First-principles data

r²SCAN+rVV10 with HSE06 band edges + a polaron self-interaction correction run on wurtzite CdSe (space group P63mc), Cu on Cd's site (remark: spin-orbit coupling matters here, and is left out; less sure for a partly filled d or f shell; this method missed its lab check) finished: E(0/1-) - E_VBM = 1.04 eV, E_CBM - E(0/1-) = 0.55 eV [observed: CdSe (P63mc): defect level above the valence band 0.6 eV (for Cu, acceptor)]
DFT (r2SCAN) run on monoclinic hafnium(IV) oxide (space group P2_1/c, No. 14), v_O–In_Hf, 3-fold Hf-coordinated O site, mean distance 2.08 Å, total magnetic moment 0 μB for q = +1 and 1 μB for q = 0 (remark: one charge is never the lowest (negative U); this method missed its lab check) finished: E(1+/0) - E_VBM = 2.96 eV, E_CBM - E(1+/0) = 1.63 eV
hybrid DFT (HSE06) run on aluminium nitride (AlN), Au_Al center, charge-state-specific ground-state geometry (remark: not checked against measurements) finished: E(0/1-) - E_VBM = 1.99 eV, dε(0/-1)/dP, referenced to the VBM = 7 meV/GPa, pressure derivative of the (0/-1) level depth below the conduction-band minimum = 37 meV/GPa
r²SCAN+rVV10+SOC run on a vacancy of Mo in free-standing monolayer MoSSe (Janus 2H) (remark: such values missed their lab check) finished: E(1+/0) - E_VBM = -0.04 eV, E_CBM - E(1+/0) = 1.64 eV, absolute (+1/0) transition level (vacuum level = 0) = -5.85 eV, E(0/1-) - E_VBM = 0.88 eV, E_CBM - E(0/1-) = 0.72 eV, absolute (0/-1) transition level (vacuum level = 0) = -4.94 eV
r²SCAN+rVV10 with HSE06 band edges run on zinc-blende InP (space group F-43m), Cr on In's site (remark: less sure for a partly filled d or f shell; this method missed its lab check) finished: E(1+/0) - E_VBM = 0.50 eV, E_CBM - E(1+/0) = 0.92 eV, E(0/1-) - E_VBM = 1.03 eV, E_CBM - E(0/1-) = 0.38 eV [observed: InP (F-43m): defect level above the valence band 0.61 eV (for Cr, donor, Cr4+/Cr3+, DLTS and DLOS), defect level above the valence band 0.56 eV (for Cr, donor, isolated substitutional, temperature-dependent Hall), defect level above the valence band 0.96 eV (for Cr, acceptor), defect level below the conduction band 0.39 eV (for Cr, acceptor, substitutional, temperature-dependent resistivity)]
r²SCAN+rVV10 run on a vacancy of Pt in free-standing monolayer 1T-PtS2 (remark: such values missed their lab check) finished: E(0/1-) - E_VBM = 1.82 eV, E_CBM - E(0/1-) = 0.25 eV, absolute (0/-1) transition level (vacuum level = 0) = -4.86 eV
hybrid DFT (HSE06) run on free-standing single layer of 1T-SnS2 with one adsorbed hydrogen atom (remark: such values missed their lab check) finished: E(1+/0) - E_VBM = 1.95 eV, E_CBM - E(1+/0) = 0.58 eV, absolute (+1/0) transition level (vacuum level = 0) = -5.50 eV, E(0/1-) - E_VBM = 2.42 eV, E_CBM - E(0/1-) = 0.11 eV, absolute (0/-1) transition level (vacuum level = 0) = -5.03 eV
dielectric-dependent range-separated hybrid r²SCAN run on Se adatom defect in free-standing monolayer InSe (remark: the same atoms are lower as another defect; a charge is only barely stable; such values missed their lab check) finished: E(0/1-) - E_VBM = 3.15 eV, E_CBM - E(0/1-) = 0.03 eV, absolute (0/-1) transition level (vacuum level = 0) = -3.80 eV